DFT results

1. PbMn2O4 (space group Ama2): r²SCAN+U density 7.19 g/cc, decomposition energy ΔEd (compound minus competing phases) 64 meV/atom
2. NaGdSiS4 (space group P21/c): r2SCAN meta-GGA enthalpy of formation -1.55 eV/atom
3. VCoGa8 (space group Fd-3m): r2SCAN meta-GGA density 6.26 g/cc, decomposition energy ΔEd (compound minus competing phases) 61 meV/atom, atomization energy per atom 3.33 eV/atom, DOS at the Fermi level 0.36 per eV per atom
4. LuMnCoSi2 (space group I-4m2): r2SCAN meta-GGA largest site-resolved magnetic moment 2.89 μ_B, net magnetization 0.55 T, unsigned degree of spin polarisation at EF 62 %, lowest energy among non-FM spin configurations, referenced to FM 10 meV per magnetic atom